* AlBP2, 2D sheet: GGA-PBEsol lowest ω_opt(Γ) (< 0 if imaginary) -66.52 1/cm
* AlSb, uniaxial strain ε = -2% along [111]: GGA-PBE lowest ω_opt(Γ) (< 0 if imaginary) 306.9 1/cm
* Fe3Pb in No. 225: PET-OMat-S (machine-learned potential) lowest ω_opt(Γ) (< 0 if imaginary) 137.0 1/cm
* HfPtS4 in No. 10, uniaxial strain ε = -4.5% along [001]: PBE+D3(BJ) lowest ω_opt(Γ) (< 0 if imaginary) -81.69 1/cm
* Li2PdO2 in No. 71: RPBE lowest ω_opt(Γ) (< 0 if imaginary) 215.1 1/cm
* wurtzite CdS in P63mc: r²SCAN lowest ω_opt(Γ) (< 0 if imaginary) 42.35 1/cm
* HgZnSSe in No. 160: MACE-MPA-0 (machine-learned potential) lowest ω_opt(Γ) (< 0 if imaginary) 36.29 1/cm
* Li3PS4 in No. 121, uniaxial strain ε = +2% along [110]: PET-OMat-S (machine-learned potential) lowest ω_opt(Γ) (< 0 if imaginary) 101.2 1/cm
* ScInN2 in No. 166: DFT-LDA lowest ω_opt(Γ) (< 0 if imaginary) 135.9 1/cm
* HfSi4C3Ge2 in No. 119: MACE-MPA-0 (machine-learned potential) lowest ω_opt(Γ) (< 0 if imaginary) 50.59 1/cm
* YPt2InSb in P4/nmm: PET-MAD-S 1.6 (machine-learned potential) lowest ω_opt(Γ) (< 0 if imaginary) -42.23 1/cm
* In4S5Se in No. 5: r²SCAN lowest ω_opt(Γ) (< 0 if imaginary) 60.60 1/cm
* LuSc3Ga2Al2O12 in R3, +2.4% uniaxial strain along [0001]: GGA-PBE lowest ω_opt(Γ) (< 0 if imaginary) 112.3 1/cm
* WTaGe2Si2 in No. 99: MACE-MPA-0 (machine-learned potential) lowest ω_opt(Γ) (< 0 if imaginary) 93.17 1/cm
* LiAg7 in No. 225: GGA-PBEsol lowest ω_opt(Γ) (< 0 if imaginary) 61.32 1/cm
* LiCoSc2 in Fm-3m: SevenNet-0 (machine-learned potential) lowest ω_opt(Γ) (< 0 if imaginary) 72.96 1/cm
* fluorite-type CoSi2, uniaxial strain ε = +1% along [111]: GGA-PBE lowest ω_opt(Γ) (< 0 if imaginary) 317.5 1/cm
* La2TiBiO6 in No. 123: MACE-MPA-0 (machine-learned potential) lowest ω_opt(Γ) (< 0 if imaginary) -256.5 1/cm
* Li2MgCd in No. 225: GGA-PBEsol lowest ω_opt(Γ) (< 0 if imaginary) 155.4 1/cm
* YScAl2N4 in No. 10, -1.5% (001) biaxial strain, out-of-plane dimension fixed: SevenNet-0 (machine-learned potential) lowest ω_opt(Γ) (< 0 if imaginary) 119.0 1/cm
* YHf2Zr in No. 25, uniaxial strain ε = +1.2% along [001]: GGA-PBEsol lowest ω_opt(Γ) (< 0 if imaginary) 68.37 1/cm
* YScAl2O6 in No. 164: GGA-PBEsol lowest ω_opt(Γ) (< 0 if imaginary) 121.2 1/cm
* InGa3SeS3 in P3m1, -2% uniaxial strain along [0001]: PBE+D3(BJ) lowest ω_opt(Γ) (< 0 if imaginary) 24.75 1/cm
* MoSe2, 2D sheet, uniaxial ΔL/L_0 = +2.4% along the in-plane direction orthogonal to a shortest lattice vector: GGA-PBE lowest ω_opt(Γ) (< 0 if imaginary) 159.4 1/cm
* wurtzite CdSe: GGA-PBEsol lowest ω_opt(Γ) (< 0 if imaginary) 32.95 1/cm
* Ag4V2O7 in No. 164: PET-MAD-S 1.6 (machine-learned potential) lowest ω_opt(Γ) (< 0 if imaginary) -181.7 1/cm
* GaTaO4 in I41/amd, on the lattice of AlTaO4: GGA-PBEsol lowest ω_opt(Γ) (< 0 if imaginary) 49.22 1/cm
* SbI3, 2D sheet: r²SCAN lowest ω_opt(Γ) (< 0 if imaginary) 27.29 1/cm
* Ta3Hf2C5 in No. 139: PET-MAD-S 1.6 (machine-learned potential) lowest ω_opt(Γ) (< 0 if imaginary) 67.90 1/cm
* FeSeO4 in Cmcm: MACE-MPA-0 (machine-learned potential) (remark: not the ground state; doubtful: it relaxed to a cell whose proportions differ from the given one's by over 8%) lowest ω_opt(Γ) (< 0 if imaginary) -77.74 1/cm
* ZrHfN2 in No. 123: MACE-MPA-0 (machine-learned potential) lowest ω_opt(Γ) (< 0 if imaginary) 113.8 1/cm
* Cd2SSe in No. 156, -4.5% (0001) biaxial strain, out-of-plane dimension fixed: GGA-PBEsol lowest ω_opt(Γ) (< 0 if imaginary) 19.02 1/cm